{"compound": "NiCo3Si8", "space_group": "Pm-3m", "system": "+4.5% biaxial strain in the (110) plane", "method": "PBEsol", "computed band gap [eV]": 0.0}
{"compound": "ordered HfSi0.75Ge0.25", "space_group": "Pm", "system": "on the lattice of Pt4Si3Ge", "method": "LDA", "density of states within about 0.2 eV of the Fermi level [states/eV per atom]": 0.290}